{"compound": "aqueous [Ba(NH3)(OH)(H2O)6]⁺", "system": "distorted dodecahedral, singlet", "method": "B3LYP-D4/C-PCM with no outer waters", "Ba–N distance to coordinated ammonia [angstrom]": 2.920, "Ba–O(hydroxo) bond length [angstrom]": 2.659, "d_min(Ba–OH2) [angstrom]": 2.825, "maximum Ba–O distance to coordinated water [angstrom]": 3.023}